Simulation summary

When tetragonal Cu3Pt2Mo3 in P-4m2 is calculated with r2SCAN+SOC, the N(E) within ~0.2 eV of E_F is 0.587 states/eV per atom. When orthorhombic GaTa in Cmcm is calculated with MACE-MPA-0 (machine-learned potential), the lowest Γ-point phonon frequency excluding acoustic modes (imaginary reported as negative) is 78.77 1/cm. When VSnO4 in I41md is calculated with vdW-DF-cx, the formation energy from the elements is -2.09 eV atom⁻¹. We ran SevenNet-0 (machine-learned potential) on tetragonal GaCd2CuTe4 in I-42m (remark: without LO-TO splitting) and found that its top zone-centre optical mode is 172 1/cm. When CaZn3SeTe3 in R3m (+1.6% biaxial strain in the (0001) plane) is calculated with HSEsol, the calculated minimum direct band gap is 2.030 eV. We ran rVV10 on hexagonal YHBrI in P63mc (at 1 GPa) and found that its calculated minimum direct band gap is 3.176 eV. We ran r²SCAN on tetragonal SnGaKS4 in I-4 (+1.5% biaxial strain in the (001) plane, other dimensions held) (remark: without LO-TO splitting) and found that its top zone-centre optical mode is 364 1/cm. We ran r²SCAN on orthorhombic Pt3Ir3Nb2 in Fmmm and found that its average distance from Pt to its 12 nearest neighbors is 2.782 Å. When cubic InNi4Sc in F-43m is calculated with SCAN, the volume is 13.1 Å³/atom. When tetragonal Pd3NiNb4Hf4 in I4mm is calculated with GGA-PBEsol, the volume is 17.3 Å³/atom. We ran r²SCAN on monoclinic GaBAl4N6 in Cm and found that its static dielectric constant is 9.0. When cubic TaHf3N in Pm-3m is calculated with HSE06, the Poisson's ratio (Hill) is 0.250, the longitudinal wave velocity of the polycrystalline aggregate is 4.781 km s⁻¹, the transverse sound velocity v_t of the polycrystalline aggregate is 2.761 km s⁻¹ and the θ_D^el is 350.5 K. When monoclinic Al3GaAs2PSb in Cm is calculated with r²SCAN, the volume is 23.7 Å³/atom. When trigonal InRbGeBr6 in P312 is calculated with DD-RSH-CAM, the calculated minimum direct band gap is 4.575 eV. We ran GFN1-xTB (tight binding) on 2H-NbS2 in P63/mmc (+1.2% biaxial strain in the (0001) plane) (remark: doubtful: it relaxed to a cell whose proportions differ from the given one's by over 8%) and found that its volume is 15.9 Å³/atom. We ran DD-PBE0 on tetragonal PtK2H4 in I4/mmm and found that its calculated minimum direct band gap is 5.247 eV.